* cubic diamond (C), Na_C, q = -2, S = 1/2, approximately C_3v symmetry: DD-PBE0 on HSE06 geometries total carbon spin population 0.95 electrons, total sodium spin population 0.05 electrons
* 4H-SiC (P63mc), S on C's site next to Ti on Si's site, 4H polytype, charge 0, spin 1, on the quasi-cubic site of C and the quasi-cubic site of Si, about C3v symmetry: hybrid DFT (HSE06) total carbon spin population 0.29 electrons, total sulfur spin population 0.11 electrons, total silicon spin population 0.36 electrons, total titanium spin population 1.24 electrons